SnHfSrBaO6 (#216), +1.5% uniaxial strain along [110], other dimensions held / HSE06@PBE / computed bandgap energy 5.7 eV
ZrHfGe2O8 (#82) / HSE06@PBE / computed bandgap energy 5.9 eV